GFN1-xTB (tight binding) gives trigonal C3Si5 (space group P3m1) a volume of 13.6 Å³ per atom.